DFT results

r2SCAN gives NbAg (P4/nmm) a density of electronic states g(E) within roughly 0.2 eV on either side of the Fermi level of 0.744 states/eV per atom.

optB88-vdW predicts that Bi4P2Te5Se (P3m1) has a cell volume per atom of 31.2 Å3/atom.